Q: What does r2SCAN give for monoclinic Ba3SrSn2O8 [Cm]?
A: The electron effective mass is 0.39 m_e.